Simulation summary

Calculations on a surface Zn atom (bonded to 3 O, and to O of the adsorbate; 0.1 Å above the adsorbate-free surface's top heavy atom) beside intact adsorbed HCOOH on clean wurtzite ZnO(10-10) (coverage = 0.75/nm2) with HSE06 ΔSCF on r2SCAN+rVV10 geometries (remark: its calibration, in a metal, may not carry over; at best metastable, as a reacted form is lower) yield a core-level Zn 2p3/2 binding energy (from the vacuum level of the adsorbate-free surface, calibrated to one measured line) of 1026.24 eV.

Calculations on SiH3SiHSiH3/IrSi(011) (b < a < c setting, Si-terminated) with 5.1 F/nm² preadsorbed (lateral cell area: 1.57 nm²) with optB88-vdW//rev-vdW-DF2 (remark: the same calculation in rev-vdW-DF2 missed its lab check on clean surfaces; a bond is so stretched that an adsorbate may be little more than its pieces; an adsorbed state may be short-lived) yield a formation energy (against SiH4(g) and H2(g)) of -1.74 eV.

Calculations on an ordered monolayer of the alkyne C10H18 (C-H* + R-C≡CH → C-CH=CHR*, R = octyl) on H-passivated diamond(111) surface, with every outermost C atom capped by one H (molecules packed at 4.56 per nm², 1 to a cell) with BEEF-vdW on rev-vdW-DF2 geometries (remark: not checked against measurements) yield a reaction energy per molecule (from the uncoated surface and the gas, negative if favourable) of -1.42 eV.

With DD-RSH-CAM, we obtain for the C_Ge defect in triclinic ordered GeSe0.25S0.75 [P-1] (ordered alloy, 2i site coordinated by 2 S and 1 Se, mean distance 2.47 Å) a distance from the C atom to its nearest neighbour, S (charge -1) of 1.71 Å, a displacement of the C atom from the lattice site (charge -1) of 1.49 Å, a distance from the C atom to its nearest neighbour, S (charge -2) of 1.72 Å and a displacement of the C atom from the lattice site (charge -2) of 1.36 Å.

With DFT (r2SCAN), we obtain for an O atom (bonded to 1 In and 2 Ga; 3.65 Å from the defect) at interstitial H (charge +1; as a hydroxyl; nearest metals In at 2.5 Å, Ga at 2.5 Å, Ga at 2.7 Å, Ga at 3.1 Å and Ga at 3.1 Å) in amorphous In-Ga oxide (In:Ga = 1:1) (remark: not checked against measurements; a learned potential made the glass; includes a lasting rearrangement of the glass; without the cell's charged background, about 0.2 eV higher per unit of positive charge; with the core hole its sign may differ) an initial-state O 1s binding-energy shift (relative to its element's mean in the defect-free film) of 0.13 eV and an initial-state O 1s binding-energy shift (relative to the same atom without the defect) of 0.08 eV.

With ωB97M-V/SMD//B3LYP-D4, we obtain for the aqueous reaction CH3COOH + Zr(OH)3(OZr(OH)3) → Zr(OH)3(OC(O)(CH3)) + Zr(OH)4 (undissociated molecules at 1 mol/L in pure water, no explicit solvent) (remark: checked against only a few measurements) a Gibbs energy of reaction at 25 °C of 8.8 kJ/mol and an electronic energy of reaction of 25.6 kJ/mol.

With optB88-vdW on rev-vdW-DF2 geometries, we obtain for an ordered monolayer of the carboxylic acid C12H25NO2 (R-COOH → RCOO* + ½ H2, R = 11-aminoundecyl) on bare Ru(0001) (3.97 molecules per nm², 1 per cell) (remark: not checked against measurements) a reaction energy per molecule (from the uncoated surface and the gas, negative if favourable) of -2.74 eV.

With hybrid DFT (HSE06), we obtain for a Si dangling bond (backed by three Si) near the interface of HfO2 on Si(001) (0.7 Å into the Si from interface 2, the lower (001) face of Si against HfO2, total charge 0, reaction: Si• + H2S → Si-SH + H) (remark: one path at one site in one model; a route with other bond changes is lower; the released atom ends up bonded, not free; not checked against measurements) a reverse barrier of 0.91 eV.